## ScGe2 (space group Cmcm)
r2SCAN, harmonic results
lowest optical phonon at Γ (negative if imaginary) by r2SCAN: 87 cm⁻¹
highest phonon at Γ without the LO shift by r2SCAN: 270 cm⁻¹
lowest phonon among the waves that double the cell (negative if imaginary) by r2SCAN: 62 cm⁻¹
most imaginary phonon (negative, or 0 if there is none) by r2SCAN: 0 cm⁻¹
top of the phonon spectrum by r2SCAN: 275 cm⁻¹
mean phonon frequency by r2SCAN: 165 cm⁻¹

## BiAl53N54 (space group R3)
r2SCAN, harmonic results
lowest optical phonon at Γ (negative if imaginary) by r2SCAN: 88 cm⁻¹
highest phonon at Γ without the LO shift by r2SCAN: 862 cm⁻¹
lowest phonon among the waves that double the cell (negative if imaginary) by r2SCAN: 81 cm⁻¹
most imaginary phonon (negative, or 0 if there is none) by r2SCAN: 0 cm⁻¹
top of the phonon spectrum by r2SCAN: 911 cm⁻¹
mean phonon frequency by r2SCAN: 522 cm⁻¹

## Cu8Si (space group I4/mmm)
r2SCAN, harmonic results
lowest optical phonon at Γ (negative if imaginary) by r2SCAN: 132 cm⁻¹
highest phonon at Γ without the LO shift by r2SCAN: 278 cm⁻¹
lowest phonon among the waves that double the cell (negative if imaginary) by r2SCAN: 64 cm⁻¹
most imaginary phonon (negative, or 0 if there is none) by r2SCAN: 0 cm⁻¹
top of the phonon spectrum by r2SCAN: 296 cm⁻¹
mean phonon frequency by r2SCAN: 176 cm⁻¹

## YAl2 (space group Fd-3m)
r2SCAN, harmonic results
lowest optical phonon at Γ (negative if imaginary) by r2SCAN: 163 cm⁻¹
highest phonon at Γ without the LO shift by r2SCAN: 391 cm⁻¹
lowest phonon among the waves that double the cell (negative if imaginary) by r2SCAN: 114 cm⁻¹
most imaginary phonon (negative, or 0 if there is none) by r2SCAN: 0 cm⁻¹
top of the phonon spectrum by r2SCAN: 391 cm⁻¹
mean phonon frequency by r2SCAN: 209 cm⁻¹

## Sc4As3 (space group I-43d)
r2SCAN, harmonic results
lowest optical phonon at Γ (negative if imaginary) by r2SCAN: 110 cm⁻¹
highest phonon at Γ without the LO shift by r2SCAN: 252 cm⁻¹
lowest phonon among the waves that double the cell (negative if imaginary) by r2SCAN: 76 cm⁻¹
most imaginary phonon (negative, or 0 if there is none) by r2SCAN: 0 cm⁻¹
top of the phonon spectrum by r2SCAN: 253 cm⁻¹
mean phonon frequency by r2SCAN: 175 cm⁻¹

## In3AlN4 (space group Cm)
r2SCAN, harmonic results
lowest optical phonon at Γ (negative if imaginary) by r2SCAN: 92 cm⁻¹
highest phonon at Γ without the LO shift by r2SCAN: 645 cm⁻¹
lowest phonon among the waves that double the cell (negative if imaginary) by r2SCAN: 68 cm⁻¹
most imaginary phonon (negative, or 0 if there is none) by r2SCAN: 0 cm⁻¹
top of the phonon spectrum by r2SCAN: 700 cm⁻¹
mean phonon frequency by r2SCAN: 374 cm⁻¹

## MgFeIr (space group Cmcm)
r2SCAN, harmonic results
lowest optical phonon at Γ (negative if imaginary) by r2SCAN: 78 cm⁻¹
highest phonon at Γ without the LO shift by r2SCAN: 335 cm⁻¹
lowest phonon among the waves that double the cell (negative if imaginary) by r2SCAN: 45 cm⁻¹
most imaginary phonon (negative, or 0 if there is none) by r2SCAN: 0 cm⁻¹
top of the phonon spectrum by r2SCAN: 343 cm⁻¹
mean phonon frequency by r2SCAN: 187 cm⁻¹

## PbGa4O7 (space group C2/c)
r2SCAN, harmonic results
lowest optical phonon at Γ (negative if imaginary) by r2SCAN: 50 cm⁻¹
highest phonon at Γ without the LO shift by r2SCAN: 818 cm⁻¹
lowest phonon among the waves that double the cell (negative if imaginary) by r2SCAN: 17 cm⁻¹
most imaginary phonon (negative, or 0 if there is none) by r2SCAN: 0 cm⁻¹
top of the phonon spectrum by r2SCAN: 834 cm⁻¹
mean phonon frequency by r2SCAN: 352 cm⁻¹

## MoGeSi (space group P4/nmm)
r2SCAN, harmonic results
lowest optical phonon at Γ (negative if imaginary) by r2SCAN: 141 cm⁻¹
highest phonon at Γ without the LO shift by r2SCAN: 486 cm⁻¹
lowest phonon among the waves that double the cell (negative if imaginary) by r2SCAN: 88 cm⁻¹
most imaginary phonon (negative, or 0 if there is none) by r2SCAN: 0 cm⁻¹
top of the phonon spectrum by r2SCAN: 541 cm⁻¹
mean phonon frequency by r2SCAN: 258 cm⁻¹

## Bi2MgSnO6 (space group P21/c)
r2SCAN, harmonic results
lowest optical phonon at Γ (negative if imaginary) by r2SCAN: 48 cm⁻¹
highest phonon at Γ without the LO shift by r2SCAN: 611 cm⁻¹
lowest phonon among the waves that double the cell (negative if imaginary) by r2SCAN: 31 cm⁻¹
most imaginary phonon (negative, or 0 if there is none) by r2SCAN: 0 cm⁻¹
top of the phonon spectrum by r2SCAN: 622 cm⁻¹
mean phonon frequency by r2SCAN: 296 cm⁻¹

## NiAs-type TiS
r2SCAN, harmonic results
lowest optical phonon at Γ (negative if imaginary) by r2SCAN: 244 cm⁻¹
highest phonon at Γ without the LO shift by r2SCAN: 347 cm⁻¹
lowest phonon among the waves that double the cell (negative if imaginary) by r2SCAN: 66 cm⁻¹
most imaginary phonon (negative, or 0 if there is none) by r2SCAN: 0 cm⁻¹
top of the phonon spectrum by r2SCAN: 381 cm⁻¹
mean phonon frequency by r2SCAN: 259 cm⁻¹

## Ti3Pd4 (space group I4/mmm)
r2SCAN, harmonic results
lowest optical phonon at Γ (negative if imaginary) by r2SCAN: 79 cm⁻¹
highest phonon at Γ without the LO shift by r2SCAN: 256 cm⁻¹
lowest phonon among the waves that double the cell (negative if imaginary) by r2SCAN: 22 cm⁻¹
most imaginary phonon (negative, or 0 if there is none) by r2SCAN: 0 cm⁻¹
top of the phonon spectrum by r2SCAN: 287 cm⁻¹
mean phonon frequency by r2SCAN: 155 cm⁻¹

## Y2In (space group P6_3/mmc)
r2SCAN, harmonic results
lowest optical phonon at Γ (negative if imaginary) by r2SCAN: 58 cm⁻¹
highest phonon at Γ without the LO shift by r2SCAN: 168 cm⁻¹
lowest phonon among the waves that double the cell (negative if imaginary) by r2SCAN: -88 cm⁻¹
most imaginary phonon (negative, or 0 if there is none) by r2SCAN: -88 cm⁻¹
top of the phonon spectrum by r2SCAN: 177 cm⁻¹

## ZnSiAsP (space group I212121)
r2SCAN, harmonic results
lowest optical phonon at Γ (negative if imaginary) by r2SCAN: 93 cm⁻¹
highest phonon at Γ without the LO shift by r2SCAN: 464 cm⁻¹
lowest phonon among the waves that double the cell (negative if imaginary) by r2SCAN: 72 cm⁻¹
most imaginary phonon (negative, or 0 if there is none) by r2SCAN: 0 cm⁻¹
top of the phonon spectrum by r2SCAN: 480 cm⁻¹
mean phonon frequency by r2SCAN: 251 cm⁻¹

## Sc3IrO6 (space group R-3)
r2SCAN, harmonic results
lowest optical phonon at Γ (negative if imaginary) by r2SCAN: 121 cm⁻¹
highest phonon at Γ without the LO shift by r2SCAN: 676 cm⁻¹
lowest phonon among the waves that double the cell (negative if imaginary) by r2SCAN: 80 cm⁻¹
most imaginary phonon (negative, or 0 if there is none) by r2SCAN: 0 cm⁻¹
top of the phonon spectrum by r2SCAN: 698 cm⁻¹
mean phonon frequency by r2SCAN: 372 cm⁻¹

## ZnBeO2 (space group I-42d)
r2SCAN, harmonic results
lowest optical phonon at Γ (negative if imaginary) by r2SCAN: 174 cm⁻¹
highest phonon at Γ without the LO shift by r2SCAN: 722 cm⁻¹
lowest phonon among the waves that double the cell (negative if imaginary) by r2SCAN: 114 cm⁻¹
most imaginary phonon (negative, or 0 if there is none) by r2SCAN: 0 cm⁻¹
top of the phonon spectrum by r2SCAN: 903 cm⁻¹
mean phonon frequency by r2SCAN: 464 cm⁻¹

## CsWN2 (space group Fd-3m)
r2SCAN, harmonic results
lowest optical phonon at Γ (negative if imaginary) by r2SCAN: 51 cm⁻¹
highest phonon at Γ without the LO shift by r2SCAN: 1036 cm⁻¹
lowest phonon among the waves that double the cell (negative if imaginary) by r2SCAN: -28 cm⁻¹
most imaginary phonon (negative, or 0 if there is none) by r2SCAN: -28 cm⁻¹
top of the phonon spectrum by r2SCAN: 1036 cm⁻¹

## rock salt ScSe
r2SCAN, harmonic results
lowest optical phonon at Γ (negative if imaginary) by r2SCAN: 237 cm⁻¹
highest phonon at Γ without the LO shift by r2SCAN: 237 cm⁻¹
lowest phonon among the waves that double the cell (negative if imaginary) by r2SCAN: 38 cm⁻¹
most imaginary phonon (negative, or 0 if there is none) by r2SCAN: 0 cm⁻¹
top of the phonon spectrum by r2SCAN: 239 cm⁻¹
mean phonon frequency by r2SCAN: 154 cm⁻¹

## HoGa2 (space group P6/mmm)
r2SCAN, harmonic results
lowest optical phonon at Γ (negative if imaginary) by r2SCAN: 37 cm⁻¹
highest phonon at Γ without the LO shift by r2SCAN: 280 cm⁻¹
lowest phonon among the waves that double the cell (negative if imaginary) by r2SCAN: 47 cm⁻¹
most imaginary phonon (negative, or 0 if there is none) by r2SCAN: 0 cm⁻¹
top of the phonon spectrum by r2SCAN: 285 cm⁻¹
mean phonon frequency by r2SCAN: 138 cm⁻¹

## YCuAs2 (space group P4/nmm)
r2SCAN, harmonic results
lowest optical phonon at Γ (negative if imaginary) by r2SCAN: 26 cm⁻¹
highest phonon at Γ without the LO shift by r2SCAN: 213 cm⁻¹
lowest phonon among the waves that double the cell (negative if imaginary) by r2SCAN: -20 cm⁻¹
most imaginary phonon (negative, or 0 if there is none) by r2SCAN: -20 cm⁻¹
top of the phonon spectrum by r2SCAN: 220 cm⁻¹

## Y3GaTe2 (space group C2/m)
r2SCAN, harmonic results
lowest optical phonon at Γ (negative if imaginary) by r2SCAN: 75 cm⁻¹
highest phonon at Γ without the LO shift by r2SCAN: 182 cm⁻¹
lowest phonon among the waves that double the cell (negative if imaginary) by r2SCAN: 48 cm⁻¹
most imaginary phonon (negative, or 0 if there is none) by r2SCAN: 0 cm⁻¹
top of the phonon spectrum by r2SCAN: 198 cm⁻¹
mean phonon frequency by r2SCAN: 124 cm⁻¹

## Sr2Hf3O8 (space group C2/m)
r2SCAN, harmonic results
lowest optical phonon at Γ (negative if imaginary) by r2SCAN: 89 cm⁻¹
highest phonon at Γ without the LO shift by r2SCAN: 662 cm⁻¹
lowest phonon among the waves that double the cell (negative if imaginary) by r2SCAN: 50 cm⁻¹
most imaginary phonon (negative, or 0 if there is none) by r2SCAN: 0 cm⁻¹
top of the phonon spectrum by r2SCAN: 671 cm⁻¹
mean phonon frequency by r2SCAN: 325 cm⁻¹

## ScZr4Te8 (space group R-3m)
r2SCAN+rVV10, harmonic results
lowest optical phonon at Γ (negative if imaginary) by r2SCAN: 57 cm⁻¹
highest phonon at Γ without the LO shift by r2SCAN: 226 cm⁻¹
lowest phonon among the waves that double the cell (negative if imaginary) by r2SCAN: -43 cm⁻¹
most imaginary phonon (negative, or 0 if there is none) by r2SCAN: -43 cm⁻¹
top of the phonon spectrum by r2SCAN: 227 cm⁻¹

## RuW7S16 (space group Cm)
r2SCAN+rVV10, harmonic results
remark: relaxed again to a volume 8% larger than its try's
lowest optical phonon at Γ (negative if imaginary) by r2SCAN: 24 cm⁻¹
highest phonon at Γ without the LO shift by r2SCAN: 439 cm⁻¹
lowest phonon among the waves that double the cell (negative if imaginary) by r2SCAN: 16 cm⁻¹
most imaginary phonon (negative, or 0 if there is none) by r2SCAN: 0 cm⁻¹
top of the phonon spectrum by r2SCAN: 439 cm⁻¹
mean phonon frequency by r2SCAN: 278 cm⁻¹